## MoSiGe in I4mm, No. 107
r2SCAN meta-GGA results
V/N: 14.2 Å^3/atom

## Ni2AgCu5 in Pmm2, No. 25
SevenNet-0 (machine-learned potential) results
G_VRH: 37.50 GPa
E_VRH: 103.4 GPa
Voigt-Reuss-Hill Poisson ratio ν_VRH: 0.379
longitudinal sound velocity vl (polycrystalline): 4.590 km/s
polycrystalline shear wave velocity: 2.026 km/s
Debye temperature from elastic constants: 294.7 K

## B5N4P in I-4, No. 82, (100) facet, 6.0 Å film
DFT (PBEsol) results
ionization energy: 5.24 eV

## RhCu2Zn5 in C2/m, neutral Rh-on-Zn antisite (next to 4 Cu, 2 Rh and 6 Zn), 32-atom cell, from the pure elements
DFT-LDA results
remark: doubtful: it includes the strain energy of another functional's geometry
defect formation enthalpy ΔHf: 0.10 eV

## CaPtAs in P-6m2, neutral Pt-on-As antisite (site 2 of 2), 36-atom cell, from the pure elements
r2SCAN+SOC results
remark: doubtful: it includes the strain energy of another functional's geometry
defect formation enthalpy ΔHf: 1.76 eV

## ZnIn6GeN8 in Pm, neutral In vacancy (site 6 of 6), 32-atom cell
r2SCAN+D3(BJ)-ATM results
total spin moment per cell: 3 μB
largest on-site spin moment: 0.655 μB

## D022 TaNi3
r2SCAN+rVV10 results
ΔEf: -0.34 eV atom⁻¹

## FeIr5In4 in P4/mmm, No. 123
r2SCAN meta-GGA results
lowest optical-branch frequency at the BZ center (negative for an imaginary mode): 43.68 cm-1

## TiW3 in R-3m, No. 166
r2SCAN meta-GGA results
near-Fermi-level density of states (DOS, window half-width ≈ 0.4 eV): 0.792 states/eV per atom

## Cs2TaOCl5 in I4mm, No. 107, neutral vacant Cs site, 36-atom cell, from the pure elements
rev-vdW-DF2 results
remark: doubtful: it includes the strain energy of another functional's geometry
defect formation enthalpy ΔHf: 5.74 eV

## Sr3BSbO3 in P63/mmc, No. 194, Sn incorporated on the Sb sublattice, 1 in 6
BEEF-vdW results
calculated widest band gap in the vicinity of the Fermi level: 1.697 eV
calculated gap between the highest occupied and lowest unoccupied levels: 0.000 eV

## Hf2Zr3Rh3 in Immm, No. 71
HSE06 hybrid DFT results
near-Fermi-level density of states (DOS, window half-width ≈ 0.2 eV): 0.674 states/eV per atom